{"formula": "CuPtRhS4", "sg": "Imma", "xc": "r2SCAN meta-GGA", "bulk over shear modulus": 2.24, "longitudinal sound speed [km/s]": 5.24, "transverse sound speed [km/s]": 2.77, "mean sound speed [km/s]": 3.10, "Debye temperature [K]": 357, "minimum lattice thermal conductivity [W/(m K)]": 0.90}
{"formula": "Pd3PtAl3Ge", "sg": "R3", "xc": "r2SCAN meta-GGA", "remark": "metallic, and in good metals electrons carry most of the heat", "bulk over shear modulus": 2.47, "longitudinal sound speed [km/s]": 5.28, "transverse sound speed [km/s]": 2.70, "mean sound speed [km/s]": 3.03, "Debye temperature [K]": 369, "minimum lattice thermal conductivity [W/(m K)]": 1.0}
{"formula": "Nb2Ni9Au", "sg": "P4/mmm", "xc": "r2SCAN meta-GGA", "remark": "metallic, and in good metals electrons carry most of the heat", "bulk over shear modulus": 2.31, "longitudinal sound speed [km/s]": 5.73, "transverse sound speed [km/s]": 3.00, "mean sound speed [km/s]": 3.36, "Debye temperature [K]": 436, "minimum lattice thermal conductivity [W/(m K)]": 1.2}
{"formula": "MgRuB", "sg": "Fddd", "xc": "r2SCAN meta-GGA", "remark": "metallic, and in good metals electrons carry most of the heat", "bulk over shear modulus": 2.65, "longitudinal sound speed [km/s]": 6.62, "transverse sound speed [km/s]": 3.32, "mean sound speed [km/s]": 3.72, "Debye temperature [K]": 470, "minimum lattice thermal conductivity [W/(m K)]": 1.3}
{"formula": "HfAg3", "sg": "P4/nmm", "xc": "r2SCAN meta-GGA", "remark": "metallic, and in good metals electrons carry most of the heat", "bulk over shear modulus": 3.19, "longitudinal sound speed [km/s]": 3.61, "transverse sound speed [km/s]": 1.69, "mean sound speed [km/s]": 1.91, "Debye temperature [K]": 214, "minimum lattice thermal conductivity [W/(m K)]": 0.56}
{"formula": "MgCuP", "sg": "F-43m", "xc": "r2SCAN meta-GGA", "bulk over shear modulus": 2.02, "longitudinal sound speed [km/s]": 5.96, "transverse sound speed [km/s]": 3.26, "mean sound speed [km/s]": 3.63, "Debye temperature [K]": 427, "minimum lattice thermal conductivity [W/(m K)]": 1.1}
{"formula": "MgAuZn4", "sg": "F-43m", "xc": "r2SCAN meta-GGA", "remark": "metallic, and in good metals electrons carry most of the heat", "bulk over shear modulus": 3.73, "longitudinal sound speed [km/s]": 3.89, "transverse sound speed [km/s]": 1.73, "mean sound speed [km/s]": 1.95, "Debye temperature [K]": 235, "minimum lattice thermal conductivity [W/(m K)]": 0.67}
{"formula": "Y4Ni2InSi4", "sg": "C2/m", "xc": "r2SCAN meta-GGA", "remark": "metallic, and in good metals electrons carry most of the heat", "bulk over shear modulus": 1.48, "longitudinal sound speed [km/s]": 5.88, "transverse sound speed [km/s]": 3.51, "mean sound speed [km/s]": 3.88, "Debye temperature [K]": 433, "minimum lattice thermal conductivity [W/(m K)]": 1.0}
{"formula": "C30H20Co2N6O8", "sg": "P-1", "xc": "r2SCAN+rVV10", "bulk over shear modulus": 2.07, "longitudinal sound speed [km/s]": 3.98, "transverse sound speed [km/s]": 2.16, "mean sound speed [km/s]": 2.41, "Debye temperature [K]": 337, "minimum lattice thermal conductivity [W/(m K)]": 1.0}
{"formula": "La2Pt2Ag", "sg": "P4/mbm", "xc": "r2SCAN meta-GGA", "remark": "metallic, and in good metals electrons carry most of the heat", "bulk over shear modulus": 3.59, "longitudinal sound speed [km/s]": 3.32, "transverse sound speed [km/s]": 1.50, "mean sound speed [km/s]": 1.69, "Debye temperature [K]": 174, "minimum lattice thermal conductivity [W/(m K)]": 0.42}
{"formula": "Sc8Ga2Sn", "sg": "C2/m", "xc": "r2SCAN meta-GGA", "remark": "metallic, and in good metals electrons carry most of the heat", "bulk over shear modulus": 1.97, "longitudinal sound speed [km/s]": 5.22, "transverse sound speed [km/s]": 2.87, "mean sound speed [km/s]": 3.20, "Debye temperature [K]": 340, "minimum lattice thermal conductivity [W/(m K)]": 0.78}
{"formula": "Y2NiAuAl6", "sg": "P4mm", "xc": "r2SCAN meta-GGA", "remark": "metallic, and in good metals electrons carry most of the heat", "bulk over shear modulus": 2.03, "longitudinal sound speed [km/s]": 5.54, "transverse sound speed [km/s]": 3.02, "mean sound speed [km/s]": 3.37, "Debye temperature [K]": 379, "minimum lattice thermal conductivity [W/(m K)]": 0.92}
{"formula": "NbRuSi", "sg": "Ima2", "xc": "r2SCAN meta-GGA", "remark": "metallic, and in good metals electrons carry most of the heat", "bulk over shear modulus": 2.52, "longitudinal sound speed [km/s]": 6.65, "transverse sound speed [km/s]": 3.39, "mean sound speed [km/s]": 3.80, "Debye temperature [K]": 462, "minimum lattice thermal conductivity [W/(m K)]": 1.2}
{"formula": "Zr5CP3", "sg": "P6_3/mcm", "xc": "r2SCAN meta-GGA", "remark": "metallic, and in good metals electrons carry most of the heat", "bulk over shear modulus": 1.67, "longitudinal sound speed [km/s]": 6.74, "transverse sound speed [km/s]": 3.89, "mean sound speed [km/s]": 4.32, "Debye temperature [K]": 506, "minimum lattice thermal conductivity [W/(m K)]": 1.3}
{"formula": "Ba4MnSb3O12", "sg": "Im-3m", "xc": "r2SCAN+U", "remark": "metallic, and in good metals electrons carry most of the heat", "bulk over shear modulus": 1.69, "longitudinal sound speed [km/s]": 6.05, "transverse sound speed [km/s]": 3.48, "mean sound speed [km/s]": 3.87, "Debye temperature [K]": 474, "minimum lattice thermal conductivity [W/(m K)]": 1.2}
{"formula": "AgTe2Se4", "sg": "P-1", "xc": "r2SCAN+rVV10", "remark": "metallic, and in good metals electrons carry most of the heat", "bulk over shear modulus": 2.73, "longitudinal sound speed [km/s]": 3.11, "transverse sound speed [km/s]": 1.54, "mean sound speed [km/s]": 1.73, "Debye temperature [K]": 172, "minimum lattice thermal conductivity [W/(m K)]": 0.39}
{"formula": "CuZrTiO5", "sg": "P2_12_12_1", "xc": "r2SCAN meta-GGA", "bulk over shear modulus": 2.37, "longitudinal sound speed [km/s]": 6.80, "transverse sound speed [km/s]": 3.54, "mean sound speed [km/s]": 3.96, "Debye temperature [K]": 528, "minimum lattice thermal conductivity [W/(m K)]": 1.6}
{"formula": "alpha-GaPO4", "xc": "r2SCAN meta-GGA", "bulk over shear modulus": 1.42, "longitudinal sound speed [km/s]": 4.77, "transverse sound speed [km/s]": 2.87, "mean sound speed [km/s]": 3.18, "Debye temperature [K]": 404, "minimum lattice thermal conductivity [W/(m K)]": 1.1}
{"formula": "Ca2CoGa2", "sg": "C2/m", "xc": "r2SCAN meta-GGA", "remark": "metallic, and in good metals electrons carry most of the heat", "bulk over shear modulus": 1.56, "longitudinal sound speed [km/s]": 4.43, "transverse sound speed [km/s]": 2.60, "mean sound speed [km/s]": 2.89, "Debye temperature [K]": 308, "minimum lattice thermal conductivity [W/(m K)]": 0.69}
{"formula": "CuAu-ordered Ga2AsP", "xc": "r2SCAN meta-GGA", "bulk over shear modulus": 1.52, "longitudinal sound speed [km/s]": 5.62, "transverse sound speed [km/s]": 3.33, "mean sound speed [km/s]": 3.69, "Debye temperature [K]": 395, "minimum lattice thermal conductivity [W/(m K)]": 0.89}
{"formula": "CaLaPd4In2", "sg": "P-6m2", "xc": "r2SCAN meta-GGA", "remark": "metallic, and in good metals electrons carry most of the heat", "bulk over shear modulus": 2.60, "longitudinal sound speed [km/s]": 3.80, "transverse sound speed [km/s]": 1.92, "mean sound speed [km/s]": 2.15, "Debye temperature [K]": 231, "minimum lattice thermal conductivity [W/(m K)]": 0.55}
{"formula": "GaAl2(PO4)3", "sg": "C2", "xc": "r2SCAN meta-GGA", "bulk over shear modulus": 1.15, "longitudinal sound speed [km/s]": 5.19, "transverse sound speed [km/s]": 3.29, "mean sound speed [km/s]": 3.62, "Debye temperature [K]": 460, "minimum lattice thermal conductivity [W/(m K)]": 1.2}
{"formula": "Rh3ZnGa2", "sg": "P4/mmm", "xc": "r2SCAN meta-GGA", "remark": "metallic, and in good metals electrons carry most of the heat", "bulk over shear modulus": 2.22, "longitudinal sound speed [km/s]": 5.61, "transverse sound speed [km/s]": 2.97, "mean sound speed [km/s]": 3.32, "Debye temperature [K]": 416, "minimum lattice thermal conductivity [W/(m K)]": 1.1}
{"formula": "C12H7Br3O", "sg": "P-1", "xc": "r2SCAN+rVV10", "bulk over shear modulus": 2.93, "longitudinal sound speed [km/s]": 2.58, "transverse sound speed [km/s]": 1.25, "mean sound speed [km/s]": 1.41, "Debye temperature [K]": 178, "minimum lattice thermal conductivity [W/(m K)]": 0.51}
{"formula": "HfMoMn4", "sg": "F-43m", "xc": "r2SCAN meta-GGA", "remark": "metallic, and in good metals electrons carry most of the heat", "bulk over shear modulus": 1.32, "longitudinal sound speed [km/s]": 4.90, "transverse sound speed [km/s]": 3.01, "mean sound speed [km/s]": 3.32, "Debye temperature [K]": 402, "minimum lattice thermal conductivity [W/(m K)]": 1.0}
{"formula": "C20H18N4NiO6", "sg": "P-1", "xc": "r2SCAN+rVV10", "bulk over shear modulus": 2.10, "longitudinal sound speed [km/s]": 4.72, "transverse sound speed [km/s]": 2.55, "mean sound speed [km/s]": 2.84, "Debye temperature [K]": 409, "minimum lattice thermal conductivity [W/(m K)]": 1.3}
{"formula": "SrAl4Sb2O12", "sg": "I4/m", "xc": "r2SCAN meta-GGA", "bulk over shear modulus": 2.88, "longitudinal sound speed [km/s]": 6.83, "transverse sound speed [km/s]": 3.33, "mean sound speed [km/s]": 3.74, "Debye temperature [K]": 499, "minimum lattice thermal conductivity [W/(m K)]": 1.5}
{"formula": "WMoTe4", "sg": "Cm", "xc": "r2SCAN+rVV10", "bulk over shear modulus": 1.90, "longitudinal sound speed [km/s]": 2.87, "transverse sound speed [km/s]": 1.59, "mean sound speed [km/s]": 1.78, "Debye temperature [K]": 178, "minimum lattice thermal conductivity [W/(m K)]": 0.38}
{"formula": "C15H10AgN5O4", "sg": "P2_1", "xc": "r2SCAN+rVV10", "bulk over shear modulus": 3.27, "longitudinal sound speed [km/s]": 3.49, "transverse sound speed [km/s]": 1.63, "mean sound speed [km/s]": 1.83, "Debye temperature [K]": 250, "minimum lattice thermal conductivity [W/(m K)]": 0.79}
{"formula": "TaIr3Ga2", "sg": "P4/mmm", "xc": "r2SCAN meta-GGA", "remark": "metallic, and in good metals electrons carry most of the heat", "bulk over shear modulus": 2.27, "longitudinal sound speed [km/s]": 4.98, "transverse sound speed [km/s]": 2.62, "mean sound speed [km/s]": 2.93, "Debye temperature [K]": 359, "minimum lattice thermal conductivity [W/(m K)]": 0.96}
{"formula": "La4PSeS2", "sg": "P2/m", "xc": "r2SCAN+rVV10", "remark": "metallic, and in good metals electrons carry most of the heat", "bulk over shear modulus": 1.83, "longitudinal sound speed [km/s]": 4.97, "transverse sound speed [km/s]": 2.79, "mean sound speed [km/s]": 3.11, "Debye temperature [K]": 310, "minimum lattice thermal conductivity [W/(m K)]": 0.66}
{"formula": "LaYRu2Sn2", "sg": "Cm", "xc": "r2SCAN meta-GGA", "remark": "metallic, and in good metals electrons carry most of the heat", "bulk over shear modulus": 2.02, "longitudinal sound speed [km/s]": 4.03, "transverse sound speed [km/s]": 2.20, "mean sound speed [km/s]": 2.45, "Debye temperature [K]": 256, "minimum lattice thermal conductivity [W/(m K)]": 0.57}